DFT results

Crystal; Symmetry; System; Method; Remark; Result
borophosphosilicate glass with three B and two P to 14 Si (modelled as Si28B6P4O75); -; reaction P=O + NH3 → P(NH2)-OH of one molecule with one P=O bond, at one 1.45 Å bond picked as typical, with the attacked P bonded to O at 1.45, O at 1.56, O at 1.56 and O at 1.58 Å, and the double bond's O to 1 P; rev-vdW-DF2 on r2SCAN+rVV10 geometries; "not checked against measurements; the glass is a bond-switching model; other bonds change too"; reactant complex energy with respect to the isolated molecule and the empty glass 0.14 eV
a shorted capacitor of polar (Pca21) Hf0.5Zr0.5O2 (001) between Mo(110) electrodes; -; 8 cation planes thick, ordered alloy, bcc Mo strained to fit the film, single domain, polarization counted from cubic fluorite, with Si in place of all the outermost cations at its top interface, polarized toward the top interface; LDA on r2SCAN+rVV10 geometries; "not checked against measurements; an interface reacted"; electric field in the film perpendicular to the interfaces (positive in the polarisation direction) -3.6 MV/cm
monoclinic HfO2; P21/c; Ag on Hf's site, net spin 1 μB at charge +2 and 0 μB at charge +1, in a metastable form at charge +1; HISS + one-dimensional multiphonon theory with HSE06 coupling; "the host also self-traps holes; such values missed their lab check badly, and real capture can be far faster"; σp (direct multiphonon, 300 K, q = +1) 6.7e-19 cm²
wurtzite GaN with Zn on 33.3% of the cation sites and Ta on 16.7% of the cation sites; -; stress-free, one quasi-random Ga24Zn16Ta8N48 cell, single domain; DFT-r2SCAN; not checked against measurements; "e33 piezoelectric coefficient 1.24 C/m2; e31 piezoelectric coefficient -0.38 C/m2; e15 piezoelectric coefficient -0.15 C/m2; effective thin-film piezoelectric coefficient e31,f -0.88 C/m2"
thermal ALD of RhAl with Rh(acac)(CO)2 as the rhodium precursor, followed by AlCl3 and finally H2, on the Al/Rh termination of RhAl(110); -; doses: 10 Pa for 2 s then 100 Pa for 10 s then 100 Pa for 10 s, with 5 s purges, acac: acetylacetonate; a mean-field microkinetic model on r2SCAN+rVV10//rev-vdW-DF2 (worse than guessing on published processes); "this model missed its lab check; the model has no sink for the precursor's carbon, so any that stays limits growth; saturation is unsure, as dense layers rebuild the surface; no growth of RhAl, with solid Al2O3 favoured; that may be false, as this functional puts deposition too far uphill; not yet steady"; "net Al gain per ALD cycle at a substrate temperature of 100 °C 0.00 atoms/nm²; net Rh gain per ALD cycle at a substrate temperature of 100 °C 0.0067 atoms/nm²"
Ru(0001) with 1 ML of H in fcc sites; -; "F atom (bonded to Ru of the surface; F-surface Ru 2.10 Å) of reacted ClF3 (split into ClF2 (on Ru) and F (on Ru)), coverage 0.99 per nm²"; r2SCAN ΔSCF on r2SCAN+rVV10 geometries; "not checked against measurements; other products may be lower"; "ΔEB(F 1s) vs. the mean for inequivalent Cl-bound F in ClF3(g) after adding the work function Φ of the adsorbate-free surface -5.67 eV; initial-state part of the F 1s shift (relative to F bonded to Cl in gaseous ClF3, the mean over its unlike such atoms, after adding the adsorbate-free surface's work function) -2.26 eV; final-state (screening) part of the F 1s shift (relative to F bonded to Cl in gaseous ClF3, the mean over its unlike such atoms, after adding the adsorbate-free surface's work function) -3.41 eV"
Zn2SnO4; P4122; Hf on Zn's site, on the 4a site with 6 O neighbours at a mean 2.13 Å; r2SCAN with HSE06 band edges + a hydrogenic model with r2SCAN's band mass; "spin-orbit coupling matters here, and is left out; less sure for a partly filled d or f shell; the host's gap may be too narrow"; "(2+/+) level relative to the valence band maximum 3.16 eV; (2+/+) level's depth below the conduction band minimum 0.11 eV; (+/0) level relative to the valence band maximum 3.24 eV; (+/0) level's depth below the conduction band minimum 0.03 eV"
stack of monoclinic HfO2(001) between TaN(001) electrodes; -; interface 2; DFT-r2SCAN; "one small model of the interface; the same calculation in HSE06 failed its lab check on electron barriers"; barrier for holes between the metal Fermi level and the oxide valence band edge 4.14 eV
amorphous mixed oxide of indium, gallium and zinc in the atomic proportions 1:1:2; -; "In atom (with a share of the trapped electrons; neighbours O at 2.17, 2.18 and 2.28 Å; nearest metal Zn at 2.75 Å; 3.66 Å from the defect) at interstitial H (charge -1; as a hydroxyl; nearest metals Zn at 2.5 Å, Zn at 2.5 Å, Zn at 2.6 Å, Ga at 2.7 Å and In at 2.8 Å)"; DFT-r2SCAN; "a learned potential made the glass; metals trap two of the electrons, and in HSE06 such forms are almost never as stable as charge +1; includes a lasting rearrangement of the glass"; number of s electrons gained within the atom's sphere on introducing the defect 0.24
polar Pca2₁ phase of HfO2 with 6.25 cat.% Fe and compensating vacancies on 1.56% of O sites; -; stress-free, one quasi-random Hf30Fe2O63 cell, uniform polarization reversal through the tetragonal structure; DFT-r2SCAN; "the same calculation in r2SCAN+rVV10 missed its lab check; the tetragonal structure is distorted; real films switch at far lower fields"; "intrinsic coercive field from max. dE/dP along the path, forward switching 16.0 MV/cm; Ec (intrinsic, max. path slope, backward) 14.8 MV/cm"
interstitial oxygen near the interface between amorphous SiO2 and the underlying amorphous InGaZnO4; -; 6.2 Å into the amorphous InGaZnO4 from interface 2, bonded to 1 In + 1 O + 1 Zn at charge +2, bonded to 2 Ga + 1 In + 1 Zn at charge -2; DFT-HSE06; "one site in one model; this method missed its lab check"; isotropic 17O hyperfine splitting constant of the atom bearing the most spin density, in the -1 charge state -41.9 MHz
two-atom system of uncharged F and V in free space; -; lowest electronic state found, relative to the separate atoms; scalar-relativistic r2SCAN; "not checked against measurements; r2SCAN's free V atom has a configuration that isn't the lowest in CCSD(T)"; "V(r = 1.3 Å) 0.943 eV; V(r = 1.4 Å) -2.378 eV; V(r = 1.5 Å) -4.291 eV"
methylated amorphous SiO2 (a model of SiOCH), with 2.8 Si-CH3 and 1.4 OH per nm², carrying the product of O-H* + Ru(tmm)(CO)3 → O-Ru(CO)3(tmm·H)*; -; H2 adsorbed, 1.45 nm² cell, gas at 10 Pa; transition-state theory on rev-vdW-DF2//r2SCAN+rVV10; "not checked against measurements; one patch of a glass that a learned potential made; the precursor's own reaction is doubtful; the slab may have a lower form"; common logarithm of the fraction of sites occupied by the intact molecule at equilibrium at 250 °C, disregarding reactions -7.6
the gas-phase dissociation Cu(acac)(PH3)⁺ → Cu(PH3) + acac⁺ (rearranged); -; acac: acetylacetonato; ωB97M-V//ωB97X-D3(BJ); "not checked against measurements; the double hybrid and the other functionals disagree"; D(0 K) 5.39 eV
supported cluster of 6 silver atoms on bare β-Si3N4(0001); -; unreacted with the surface; HSE06+D3(BJ)//r2SCAN+rVV10; "the same calculation in r2SCAN+rVV10 missed its lab check; the surface is metastable, as it has a lower form; the flat form isn't level"; energy of the heaped or upright form less the flat-lying form 0.24 eV
Ta; Im-3m, no. 229; off-center substitutional F at the Ta site; DFT-r2SCAN; -; "Ω_rel (supercell size: 216 sites) -3.2 Å³; nearest defect atom–Ta distance 2.22 angstrom; off-center displacement of the F defect atom 1.30 angstrom; net atomic charge of the F defect atom from Bader analysis -0.85 e"